Calculated properties

We ran r²SCAN+rVV10 on the (100) surface of kesterite Ag2ZnSnTe4 (remark: perhaps lowered by a distortion) and found that its γ_surf is 0.5 J/m^2.